perovskite CaTiO3 with 7 Sn for Ti in 8 formula units, one quasi-random cell, stress-free, space group P-1, pseudocubic axes a ≤ b ≤ c, single domain at 0 K and fixed strain
functional: LDA
remark: the same calculation in r2SCAN+rVV10 missed its lab check; r2SCAN+rVV10 overestimates undoped CaTiO3's permittivity
mean static relative permittivity: 20.7
static dielectric constant ε_0 in the a direction: 26.5
static permittivity ε_b: 17.8
static permittivity parallel to the c axis: 17.8

polar orthorhombic (Pca21) ZrO2 with Y on 6.25% of the cation sites and compensating vacancies on 1.56% of the O sites, (111) film at -2% biaxial strain, one quasi-random Zr30Y2O63 cell, uniform polarization reversal through the tetragonal structure
functional: r²SCAN
remark: the same calculation in r2SCAN+rVV10 missed its lab check; real films switch at far lower fields
ideal coercive field from the steepest point of the switching energy profile, forward: 6.9 MV/cm
intrinsic E_c from the steepest slope of the path (backward): 4.9 MV/cm

lutetium–bismuth neutral-atom pair in isolation, lowest electronic state identified
functional: scalar-relativistic r²SCAN
energy separation of the two lowest-lying electronic configurations found at an internuclear distance of 0.5 Å: 0.11 eV
energy separation of the two lowest-lying electronic configurations found at an internuclear distance of 0.6 Å: 0.39 eV
energy separation of the two lowest-lying electronic configurations found at an internuclear distance of 0.7 Å: 0.85 eV
energy separation of the two lowest-lying electronic configurations found at an internuclear distance of 0.8 Å: 0.83 eV
energy separation of the two lowest-lying electronic configurations found at an internuclear distance of 0.9 Å: 0.79 eV
energy separation of the two lowest-lying electronic configurations found at an internuclear distance of 1 Å: 0.74 eV

Si-I, vacancy-mediated tin diffusion on the silicon sublattice, path: the lowest for long-range travel, charge -1
functional: r²SCAN
remark: this method missed its lab check
minimum eigenvalue of ΔP_ij = P_ij(saddle) − ⟨P_ij(ground state)⟩, averaged over orientations, P being the elastic dipole tensor (positive for expansion): -15.8 eV
ΔP_2 (ΔP_1 ≤ ΔP_2 ≤ ΔP_3), principal values of the saddle-point elastic dipole minus the orientation-averaged ground-state dipole, positive = expansive: 1.1 eV
ΔP_max, largest principal elastic dipole of the transition state after subtracting the orientation-averaged ground-state dipole (positive for dilatation of the crystal): 7.0 eV

OH-terminated amorphous TiO2 (4.1 OH nm⁻²), reaction O-H* + RuO4 → O-RuO3(OH)*, A = 1.46 nm², P = 10 Pa
functional: transition-state theory on HSE06-D3(BJ)//r²SCAN+rVV10
remark: r2SCAN+rVV10 missed its lab check on sticking probabilities; its electronic state is in doubt; one patch of a glass that a learned potential made
common logarithm of the rate coefficient for the reverse process (per second) at 250 °C: 8.7

Si3N4(0001) (beta phase) with surface concentrations of 6.0 × 10¹⁴ F/cm² and 6.0 × 10¹⁴ NH/cm², ligand transfer F* + HCl → Cl* + HF, which hands Cl to a top Si atom (originally bonded to 3 N and 1 F), in-plane supercell area: 1.50 nm2
functional: r²SCAN+rVV10
interatomic Cl-Si distance in the activated complex (bond made by the reaction): 2.43 Å
interatomic H-F distance in the activated complex (bond made by the reaction): 1.04 Å
hydrogen-chlorine distance in the transition-state geometry, for the bond that breaks: 1.63 Å
fluorine-silicon distance in the transition-state geometry, for the bond that breaks: 2.13 Å
ν_imag of the transition state (lower bound): 233 cm-1

argon–gallium neutral-atom pair in isolation, lowest electronic state found, classical scattering, repulsive part of the potential, vs. center-of-mass energy
functional: scalar-relativistic PBE0
remark: not checked against measurements
σ_MT(E = 100 eV): 3.59 Å²
σ_MT(E = 300 eV): 2.03 Å²
σ_MT(E = 1000 eV): 1.03 Å²
σ_MT(E = 3000 eV): 0.500 Å²

extra H atom at an interstitial site near the amorphous HfO2/amorphous InGaZn4O7 interface, z = 0.5 Å into a-InGaZn4O7 (z = 0 at interface 2), nearest bonded atoms 1 O at q = +1 and 2 Zn at q = -1
functional: HSE06
remark: one site in one model; its depth differs with its charge
M_tot (spin) for charge state -1: 0.00 μB
nearest-neighbor distance of the H atom, to Zn, charge state -1: 1.655 Å
IAO charge on the hydrogen atom (q = -1): -0.52 e

dipolar dissociation (DD) channel e⁻ + NH2Br → H⁻ + [NHBr]⁺ + e⁻ (gas phase)
functional: B2GP-PLYP-D3(BJ)//ωB97X-D3(BJ)
remark: not checked against measurements; a ground state's spin is unsure
thermochemical threshold at 0 K: 13.51 eV

a shorted capacitor of tetragonal (P4mm) BaTiO3 (001) between MoO2-ended SrMoO3(001) electrodes, 17 cation planes thick, ending in BaO, cubic perovskite SrMoO3 strained to fit the film, abrupt single-domain model
functional: r²SCAN+rVV10
remark: not checked against measurements; carriers spilled into the film in r2SCAN+rVV10, so barriers and fields reflect a pinned band edge, not the interface
E_z in the film (+z along the out-of-plane polarization): -1.7 MV/cm

C1 Si1 (space group P6_3mc), Si vacancy at the C-core 30° basal Shockley partial, 4H polytype, Burgers vector 1/3⟨1-100⟩, line along ⟨11-20⟩, glide plane (0001), core structure: glide set, with its core atoms paired along the line, one defect per 12.3 Å of line
functional: HSE06 on r²SCAN geometries
remark: the same calculation in r2SCAN missed its lab check in Si; a neighbour fills the vacancy at the core or in the bulk
binding energy to the dislocation (positive = attractive) for a mid-gap Fermi level, charge state 0 at the core and +1 in the bulk: 2.70 eV
defect–dislocation binding energy for q = +1, positive for attraction: 2.49 eV
defect–dislocation binding energy for q = -1, positive for attraction: 3.17 eV

amorphous Al2O3 with 7.2 OH per nm², tricarbonyl(cycloheptatriene)molybdenum adsorbed on a full inhibitor layer of ethanol (bound by EtOH + OH* → C2H5O* + H2O; 5.4 per nm²), less one molecule per cell,, 1.11 nm² cell
functional: r²SCAN+rVV10
remark: not checked against measurements; one patch of a glass that a learned potential made; the slab has a lower form
adsorption energy of the intact molecule, negative when bound: -0.96 eV

gaseous MoCl5⁺, cation of: molybdenum pentachloride
functional: ωB97M-V//ωB97X-D3(BJ)
ground-state multiplicity: 1

rutile GeO2 (space group P4_2/mnm), substitutional carbon impurity at the oxygen site (C_O), uncharged defects, concentration 1×10^20 cm^-3
functional: r²SCAN + T-matrix and Boltzmann transport
remark: this method missed its lab check; the change in the bonds probably reaches beyond the atoms calculated
average rate of phonon scattering by defects at 1.5 THz: 0.29 ns⁻¹
average rate of phonon scattering by defects at 2 THz: 0.95 ns⁻¹
average rate of phonon scattering by defects at 3 THz: 6.7 ns⁻¹
average rate of phonon scattering by defects at 4 THz: 42 ns⁻¹
average rate of phonon scattering by defects at 6 THz: 49 ns⁻¹
average rate of phonon scattering by defects at 8 THz: 30 ns⁻¹

2H-AlN, substitutional zinc impurity at the aluminum site (Zn_Al), net charge -1 per defect, number density 1 x 10^20/cm^3, scattering by free charge carriers excluded
functional: r²SCAN + T-matrix and Boltzmann transport
remark: this method missed its lab check on dopants that give free carriers; the defect's scattering is probably a little low
phonon thermal conductivity normal to the c-axis at 300 K: 168 W/mK
lattice thermal conductivity along the c axis at 300 K: 163 W/mK

polar orthorhombic (Pca21) ZrO2 with Yb on 18.8% of the cation sites and compensating vacancies on 4.69% of the O sites, stress-free, one quasi-random Zr26Yb6O61 cell
functional: r²SCAN
remark: not checked against measurements; the polar phase is strongly distorted
average high-frequency dielectric constant ε_∞: 4.78

aqueous cleavage of the Ge-Ge bond of Ge(GeH3)(OH)2-GeH3 (a cluster model of germanium) by HF with H3O⁺, extra explicit H2O: 3, etchant: 1 mol/L, preassociated, mechanism: associative
functional: ωB97M-V/SMD//B3LYP-D4
remark: this method missed its lab check; ωB97M-V's barriers for Ge and SiGe are far above those from measured etch rates
gas-phase ΔE_el part of the activation Gibbs energy at 25 °C: 226.6 kJ/mol
implicit solvation contribution to the free energy barrier at 25 °C: -87.6 kJ/mol
ZPE correction to the activation free energy at 25 °C: 0.3 kJ/mol
thermal contribution to the activation enthalpy (excluding zero-point energy) at 25 °C: -6.7 kJ/mol
entropic contribution (−TΔS‡) to the Gibbs free energy of activation at 25 °C: 12.3 kJ/mol

non-crystalline SiO2, reaction Si-O + HBr → Si-Br + H-O of one molecule with one Si-O bond, search over bonds of this kind, lowest result
functional: r²SCAN+rVV10
remark: barely checked against measurements; a learned potential made the glass; probably about 0.2 eV too low, to judge by coupled cluster on molecules
barrier height ΔE‡ relative to the infinitely separated molecule and glass: 0.57 eV

α-SnO (space group P4/nmm), substitutional phosphorus impurity at the oxygen site (P_O)
functional: HSE06
remark: this method missed its lab check
maximum stable charge state: 0.00 e
lowest thermodynamically stable charge state: -1 e

Cd1 Pt1 (space group P4/mmm), single-crystalline, (111) top surface, in-plane current with I ⟂ [1-10], specularity parameter p = 0 at all surfaces
functional: r²SCAN + a Boltzmann size-effect model
remark: not checked against measurements; its bulk resistivity comes from a calculation that missed its lab check
resistivity of a 5 nm wide square wire at 295 K: 17.6 micro-ohm cm
resistivity of a 10 nm wide square wire at 295 K: 10.6 micro-ohm cm
resistivity of a 20 nm wide square wire at 295 K: 6.98 micro-ohm cm

the gas-phase reaction Ge(hmds)2 + H2O → Ge(hmds)(OH) + SiMe3(NHSiMe3), hmds: bis(trimethylsilyl)amido
functional: PBE0-D3(BJ)
remark: not checked against measurements
reaction enthalpy at 298 K: -38.1 kJ/mol
ΔS_rxn at 298 K and 1 bar: 76 J/(mol K)

dissociation of Mo(N(CH3)2)4* into Mo(CH3NCH2)(N(CH3)2)3* and H* on Mo(110) with 9.1 preadsorbed C atoms per nm², periodic surface cell of 1.75 square nanometres
functional: RPBE//rev-vdW-DF2
remark: the surface itself rearranges; the layer rearranges into a lower form than its reference; the layer has a lower arrangement that the search missed; counts from the reactant's rearranged layer; may include a further rebuilding of the surface
reverse barrier referenced to the products adsorbed separately: 2.08 eV

Si0.5Ge0.5(100)-(2×1), with one H on each dimer atom, etch step (*Ge)2(*GeH)SiH + H2O2(g) → (*Ge)2SiH(OH) + *GeH(OH) (H2O2 breaking the Si-Ge dimer bond), at a site where one Si atom starts bonded to H at 1.49, Ge at 2.38, Ge at 2.39, Ge at 2.44 Å, 1.22 nm² cell
functional: RPBE//r²SCAN+rVV10
remark: not checked against measurements; one random arrangement of the alloy
reaction energy relative to the separated reactants: -3.79 eV

Mg-Ta codoped zincblende GaN with 33.3% and 16.7% of the cations replaced, respectively, stress-free, Ga24Mg16Ta8N48 SQS supercell, one configuration
functional: LDA
remark: not checked against measurements
E − E_wz: 57.8 meV per formula unit